Calculated properties

5-atom Cu cluster on clean Si(100), p(2×2) asymmetric-dimer reconstruction, minimum-energy configuration found, non-reacted with the surface; rev-vdW-DF2 (remark: the same calculation in r2SCAN+rVV10 missed its lab check; rests on an intact structure that is metastable against reacting with the surface); binding energy per atom against isolated adatoms (positive if bound): 0.28 eV; energy per atom relative to the bulk metal: 0.44 eV; binding energy per atom against free atoms (positive if bound): 3.16 eV; energy to split into adsorbed clusters of 3 and 2 atoms: 0.44 eV
Ca-doped rock-salt MgO (2 Ca replacing Mg in 16 formula units), one special quasirandom structure, stress-free; r2SCAN+rVV10 (remark: not checked against measurements); energy relative to 0.875 rock-salt MgO + 0.125 rock-salt CaO: 109.6 meV per formula unit
the aqueous cleavage of the Si-N bond of Si(OH)F2-NHSiH3 (a cluster model of silicon nitride) by HF2⁻, 3 further explicit waters, etchant at 1 mol/L, associative path; DLPNO-CCSD(T)/CBS//B3LYP-D4 plus ωB97M-V/SMD solvation (remark: this method missed its lab check; no saddle was found, so a constrained structure stands in for it; in ωB97M-V/SMD it lies below a neighboring minimum, so is no barrier from that side); Gibbs energy of the third transition state relative to the separated reactants (Si-N breaks, 25 °C): -12.5 kJ/mol
bare Ru(0001) surface, Si atom (bonded to N and 3 C; one of 2 alike) of intact adsorbed SiMe3(NHSiMe3), surface coverage 0.99 nm⁻²; RPBE ΔSCF on r2SCAN+rVV10 geometries (remark: not checked against measurements; at best metastable, as a reacted form is lower); core-level Si 2p3/2 binding-energy shift (relative to Si bonded to N and 3 C in gaseous SiMe3(NHSiMe3), after adding the adsorbate-free surface's work function): -0.41 eV
GaN (wurtzite, P6_3mc), variable-cell relaxation to zero stress; HSE06; lattice constant a: 3.185 Å; lattice constant c: 5.178 Å
Ca3TlN (Pm-3m, no. 221), after r2SCAN structural relaxation; r2SCAN with spin–orbit coupling; mean Fermi velocity: 4.04 ×10⁵ m/s
zinc blende carborundum, Pd-for-C substitution (Pd_C), in the q = +2 charge state; r2SCAN; on-site force constant of Pd (in any direction): 18.1 eV/Å²
5-atom Ir cluster on TiN(111), with a full layer of O in the places of the next N, and H on one O in three, most stable 3D or vertical isomer; r2SCAN+rVV10 (remark: the program warned about an electronic state; an idealized termination); shortest Ir-Ir distance within the cluster: 2.33 Å; shortest distance to a surface O atom: 2.05 Å; net Bader charge on the cluster: 0.44 e; net Hirshfeld spin moment on the cluster: 3.7 μB; adhesion energy against the free cluster frozen in this shape (positive if bound): 3.68 eV